Simulation summary

Within vdW-DF-cx, V5KS8 (space group C2/m) is found to have a density of states within about 0.4 eV of the Fermi energy of 0.605 states/eV per atom, a spin polarization around the Fermi energy of 3.99 % and a maximum atom-resolved spin moment of 0.425 Bohr magnetons. Within r2SCAN+SOC, a neutral boron interstitial defect in GaPt5Mg (space group P4/mmm) (supercell size: 28 atoms) is found to have a density of states within about 0.4 eV of the Fermi energy of 0.607 states/eV per atom. WAs2 (space group C2/m) was studied in HSE06, where its density of states within about 0.4 eV of the Fermi energy equals 0.295 states/eV per atom. A lead atom occupying an indium lattice site in InSr5Ge2 (space group Fmmm) (substituted fraction x = 1/4) was studied in PBEsol, where its density of states within about 0.4 eV of the Fermi energy equals 0.726 states/eV per atom. Neutral germanium on the platinum site (next to 3 Ge, 5 Pt and 2 Si) in ordered Pt3Ge1.5Si0.5 (space group C2/m) (supercell size: 30 atoms) was studied in LDA, where its density of states within about 0.4 eV of the Fermi energy equals 0.348 states/eV per atom. Within HSE06, ordered Sn0.25Si1.25Ge0.5C (space group Pmm2) is found to have a density of states within about 0.4 eV of the Fermi energy of 0.077 states/eV per atom. Within WC, Ir8SeO15 (space group R3) is found to have a density of states within about 0.4 eV of the Fermi energy of 0.570 states/eV per atom. Within BEEF-vdW, a vanadium atom occupying a niobium lattice site (site 2 of 3) in ZnIr4Nb5 (space group P4/mmm) (substituted fraction x = 1/20) is found to have a density of states within about 0.4 eV of the Fermi energy of 0.837 states/eV per atom. Cu3Zn (space group C2/m) was studied in SG4, where its density of states within about 0.4 eV of the Fermi energy equals 0.271 states/eV per atom. Within PBEsol, ordered Mg0.5Cd0.5Zr3 (space group Cmmm) is found to have a density of states within about 0.4 eV of the Fermi energy of 0.957 states/eV per atom, a G_VRH of 44.80 GPa, a VRH Young's modulus of 115.9 GPa, a MgZr3–CdZr3 mixing energy (I4/mmm endmembers as reference) of 3.144 meV atom⁻¹, a polycrystalline Poisson's ratio ν (Hill average) of 0.294 and a polycrystalline P-wave velocity of 4.805 km s⁻¹. Within r2SCAN, NiTa3 (space group Pm-3n) is found to have a density of states within about 0.4 eV of the Fermi energy of 0.980 states/eV per atom. Neutral cobalt on the iron site in Co3FeMg2 (space group R-3m) (supercell size: 24 atoms) was studied in TASK, where its density of states within about 0.4 eV of the Fermi energy equals 0.656 states/eV per atom, its spin polarization around the Fermi energy equals -54.81 %, its total spin magnetic moment of the cell equals 29.08 Bohr magnetons and its maximum atom-resolved spin moment equals 2.913 Bohr magnetons. Within r2SCAN, a neutral He interstitial in Ti2VB2 (space group P4/mbm) (30-atom cell) is found to have a density of states within about 0.4 eV of the Fermi energy of 0.756 states/eV per atom. Within HSE06, a copper atom occupying a nickel lattice site in δ-Ni2Al3 (space group P-3m1) (substituted fraction x = 1/18) is found to have a density of states within about 0.4 eV of the Fermi energy of 0.206 states/eV per atom. hexagonal WN (space group P-6m2) was studied in MS1, where its density of states within about 0.4 eV of the Fermi energy equals 0.507 states/eV per atom. In5Rh6Mn (space group Cmmm) was studied in BEEF-vdW, where its density of states within about 0.4 eV of the Fermi energy equals 0.389 states/eV per atom, its spin polarization around the Fermi energy equals 0.94 % and its maximum atom-resolved spin moment equals 3.926 Bohr magnetons. Pu2Pt2In (space group P4/mbm) was studied in PBEsol (remark: not the ground state), where its density of states within about 0.4 eV of the Fermi energy equals 2.713 states/eV per atom, its spin polarization around the Fermi energy equals 79.07 % and its maximum atom-resolved spin moment equals 4.709 Bohr magnetons. A neutral vacant sulfur site (site 7 of 8) in WNb3S8 (space group Cm) (supercell size: 36 atoms) was studied in HISS+SOC, where its density of states within about 0.4 eV of the Fermi energy equals 0.384 states/eV per atom. InNiLa (space group P31m) was studied in PBEsol, where its density of states within about 0.4 eV of the Fermi energy equals 0.718 states/eV per atom. Within vdW-DF2, a scandium atom occupying a calcium lattice site in Cu3CaSe3 (space group R-3) (substituted fraction x = 1/4) is found to have a density of states within about 0.4 eV of the Fermi energy of 0.544 states/eV per atom. Within r2SCAN, a ruthenium atom occupying a cobalt lattice site in Al3CoSc4 (space group P4/mmm) (substituted fraction x = 1/4) is found to have a density of states within about 0.4 eV of the Fermi energy of 0.412 states/eV per atom, a spin polarization around the Fermi energy of 16.54 %, a total spin magnetic moment of the cell of 2.183 Bohr magnetons and a maximum atom-resolved spin moment of 1.460 Bohr magnetons. Within PBEsol, Sb substituting for Nb in Heusler NbCo2Al (space group Fm-3m) (1 in 8) is found to have a density of states within about 0.4 eV of the Fermi energy of 0.643 states/eV per atom, a spin polarization around the Fermi energy of -3.77 %, a total spin magnetic moment of the cell of 15.06 Bohr magnetons and a maximum atom-resolved spin moment of 1.018 Bohr magnetons. V8Ta3Zr (space group P3m1) was studied in HISS, where its density of states within about 0.4 eV of the Fermi energy equals 0.955 states/eV per atom. Within HISS, TaW3S3Se5 (space group Cm) is found to have a density of states within about 0.4 eV of the Fermi energy of 0.223 states/eV per atom. TaBa2As3 (space group Cmcm) was studied in HSE06, where its density of states within about 0.4 eV of the Fermi energy equals 0.209 states/eV per atom. Within PBEsol, an arsenic atom occupying a sulfur lattice site (next to 2 Mo and 1 W) in MoTiW2S8 (space group Pmm2) (substituted fraction x = 1/32) is found to have a density of states within about 0.4 eV of the Fermi energy of 0.382 states/eV per atom. A cobalt atom occupying a rhodium lattice site in RhSr3N3 (space group P63/m) (substituted fraction x = 1/4) was studied in PBEsol+SOC, where its density of states within about 0.4 eV of the Fermi energy equals 0.694 states/eV per atom, its total spin magnetic moment of the cell equals 0.053 Bohr magnetons and its maximum atom-resolved spin moment equals 0.012 Bohr magnetons. Within HSE06, a nickel atom occupying an aluminum lattice site in AlWTi2 (space group P4/mmm) (substituted fraction x = 1/8) is found to have a density of states within about 0.4 eV of the Fermi energy of 0.499 states/eV per atom. Within r2SCAN, CaNbO3 (space group R3c) is found to have a density of states within about 0.4 eV of the Fermi energy of 0.333 states/eV per atom. Cu3SrO4 (space group Pm-3n) was studied in BEEF-vdW, where its density of states within about 0.4 eV of the Fermi energy equals 0.445 states/eV per atom. Within PBEsol, a neutral Ar interstitial in Nb2GaN (space group P63/mmc) (32-atom cell) is found to have a density of states within about 0.4 eV of the Fermi energy of 0.478 states/eV per atom. A chlorine atom occupying an oxygen lattice site (site 3 of 3) in Ru2O5 (space group C2/c) (substituted fraction x = 1/20) was studied in LDA, where its density of states within about 0.4 eV of the Fermi energy equals 0.649 states/eV per atom.